an adatom of Al on free-standing puckered monolayer GeS was studied in rev-vdW-DF2 (remark: the same atoms are lower as another defect; not checked against measurements), where its binding energy of the free neutral atom to the sheet (positive if bound) equals 1.82 eV. Within PBEsol on r2SCAN geometries, vacancy-assisted lanthanum migration in Ti2AlC (P63/mmc, no. 194) (occupying the Al lattice site, associated with a missing Al atom) (remark: not checked against measurements) is found to have a vacancy–solute binding energy, positive for attraction of 0.32 eV. An O atom (bonded to 1 Ga and 3 Zn at 1.88 to 2.15 Å) (the higher in coupling of 2 such) in amorphous Ga-Zn-O with Ga:Zn = 1:2 (defect-free quenched configuration #3) was studied in r2SCAN with semicore states (remark: such values missed their lab check; a learned potential made the glass), where its electric quadrupole coupling constant C_Q of the O-17 nucleus equals -2.17 MHz. LaCu2Si2 (I4/mmm, no. 139) (monocrystalline with (100) top facet, current flow in the plane of that facet and normal to [010], zero surface specularity) was studied in r2SCAN + a Boltzmann size-effect model (remark: not checked against measurements; its bulk resistivity comes from a calculation that missed its lab check), where its resistivity of a 5 nm wide square wire at 295 K equals 37.4 μΩ cm, its resistivity of a 10 nm wide square wire at 295 K equals 24.9 μΩ cm and its resistivity of a 20 nm wide square wire at 295 K equals 18.3 μΩ cm. A manganese atom occupying a hafnium lattice site (MnHf) in hafnon (HfSiO4) (charge 0, spin 3/2, about C2v symmetry, nucleus: Si with 4 O at 1.60 to 1.64 Å, 2.66 Å from the atom with the most spin) was studied in HSE06 (remark: the isotropic part lacks core polarization), where its weakest principal silicon-29 hyperfine coupling equals -4.29 MHz, its ²⁹Si principal hyperfine coupling constant (intermediate in magnitude) equals -4.85 MHz and its ²⁹Si principal hyperfine coupling constant of largest magnitude equals -7.72 MHz. gaseous RuO2 (name: ruthenium dioxide) was studied in binary-encounter-Bethe (BEB) theory on G0W0 levels//ωB97X-D3(BJ) (remark: not checked against measurements), where its total electron-impact ionization cross section Q_ion(100 eV) equals 8.64 Å², its total electron-impact ionization cross section Q_ion(200 eV) equals 7.36 Å², its total electron-impact ionization cross section Q_ion(500 eV) equals 4.59 Å² and its total electron-impact ionization cross section Q_ion(1000 eV) equals 2.85 Å². Within r2SCAN, an arsenic–chlorine defect pair (As_Si–Cl_i) in Si (total spin moment of 1 μB in the +1 charge state and 0 μB in the 0 charge state, with a metastable structure in the 0 charge state) (remark: one charge is never the lowest (negative U); such values missed their lab check) is found to have a lattice relaxation energy in charge state +1, starting from the relaxed structure of charge state 0 of 0.28 eV and a lattice relaxation energy in charge state 0, starting from the relaxed structure of charge state +1 of 0.14 eV. an O vacancy with added H near the interface of Al2O3 on As-terminated In0.5Ga0.5As(001) (5.2 Å into the amorphous Al2O3 from interface 1, the upper As-terminated (001) face of In0.5Ga0.5As against Al2O3) was studied in HSE06 (remark: one site in one model; one charge is only metastable; the passivant doesn't stay bonded at the defect; includes a wider rearrangement of the stack; this method missed its lab check), where its energy of the +3/+1 transition level relative to the valence-band edge of In0.5Ga0.5As equals -0.49 eV.